Computed values

- monoclinic Hf₂N₂O (P2/c, no. 13): SevenNet-l3i5+D3(BJ) (machine-learned potential) E_form -2.3 eV per atom
- trigonal Al₄TeSe₂S (P31m, no. 157): PBE+D3(BJ) E_form -0.6 eV per atom
- TlAsF6 (R-3): r²SCAN+rVV10+SOC E_form -2.3 eV per atom
- orthorhombic ordered NiSi₀.₅Ge₀.₅ (Pmc2₁, no. 26): r²SCAN (remark: doubtful: it includes the strain energy of another functional's geometry) E_form -0.4 eV per atom
- rhombohedral NbMg₂GeO₆ (R3, no. 146): MACE-MPA-0 (machine-learned potential) E_form -2.4 eV per atom
- Ga3ScO6 (R32): GGA-PBEsol E_form -2.4 eV per atom
- V3C2 (Pnma): r²SCAN (remark: doubtful: it includes the strain energy of another functional's geometry) E_form -0.6 eV per atom
- CuAl2-type chromium diantimonide, ferromagnetic configuration: LDA (remark: doubtful: it includes the strain energy of another functional's geometry) E_form 0.2 eV per atom
- orthorhombic AlInZnO₄ (Imma, no. 74): MACE-MPA-0 (machine-learned potential) E_form -2.2 eV per atom
- orthorhombic Ta₃CN₂ (Imm2, no. 44), ordering with Imm2 symmetry, 33% of pairs unlike: GGA-PBEsol E_form -1.0 eV per atom
- tetragonal TiNbSr₂O₆ (P4/mmm, no. 123): WC (remark: doubtful: it includes the strain energy of another functional's geometry) E_form -3.1 eV per atom
- orthorhombic carborundum (Imm2, no. 44): GGA-PBE E_form 0.3 eV per atom [experimental value: SiC (phase not stated): formation enthalpy -65.3 kJ/mol (298 K)]
- cubic HfRbCsCl₆ (F4̄3m, no. 216): WC (remark: doubtful: it includes the strain energy of another functional's geometry) E_form -2.1 eV per atom
- Cs3CuMnO4 (Cmcm): PBE+U E_form -1.5 eV per atom
- monoclinic GaScY₆N₈ (C2/m, no. 12): LDA (remark: doubtful: it includes the strain energy of another functional's geometry) E_form -1.8 eV per atom
- tetragonal thorium diarsenide: GGA-PBEsol E_form -1.1 eV per atom